Calculated properties

## YMg2S3 (P-3m1)
r2SCAN results
interband ε2 (3 eV): 0.54
interband ε2 (5 eV): 3.0

## TaW3Mo4 (Immm)
r2SCAN results
field gradient Vzz (Ta): 7.00 ×10²¹ V/m²
field gradient's asymmetry (Ta): 0.23
quadrupole coupling size (Ta): 536 MHz
highest NQR line (Ta): 114 MHz

## MnPtAl (P63/mmc)
r2SCAN results
magnetisation: 1.04 T
spin polarisation at Fermi level: -3 %

## Ca2CoNpO6 (P21/c)
r2SCAN+U results
electrons per atom (filled shells, O 2p): 4.9
band centre from the valence band top (filled shells, O 2p): -2.62 eV

## Sr2IrSn6 (Amm2)
r2SCAN results
interband ε2 (3 eV): 11
interband ε2 (5 eV): 7.4

## LaRh2Sb2 (P4/nmm)
r2SCAN results
net moment: 0.0 μB per atom

## RuB (I4_1md)
r2SCAN results
resistivity times mean free path along worst axis: 10.2 ×10⁻¹⁶ Ω m²

## Ta5Cu (Cmmm)
r2SCAN results
field gradient Vzz (Cu): 0.72 ×10²¹ V/m²
field gradient's asymmetry (Cu): 0.52
quadrupole coupling size (Cu): 3.84 MHz
highest NQR line (Cu): 2.01 MHz